- V_O filled by one H in low-density amorphous InGaZnO₄ (mass density 5.53 g/cm³), mean over sites: DFT-r2SCAN (remark: a learned potential made the glass; not checked against measurements) reaction energy per H of filling the vacancy from H2 gas (negative if favourable) (charge 0 when empty and +1 when filled, Fermi level at the conduction band minimum) -0.44 eV, reaction energy per H of filling the vacancy from H2 gas (negative if favourable) (charge +2 when empty and +1 when filled, Fermi level at the conduction band minimum) -0.43 eV
- V_O+2H complex in a-InZnO (In:Zn = 2:1), mean over sites: DFT-r2SCAN (remark: a learned potential made the glass; not checked against measurements) reaction energy per H of filling the vacancy from H2 gas (negative if favourable) (charge 0 when empty and 0 when filled, Fermi level at the conduction band minimum) 0.16 eV, reaction energy per H of filling the vacancy from H2 gas (negative if favourable) (charge +2 when empty and 0 when filled, Fermi level at the conduction band minimum) 0.84 eV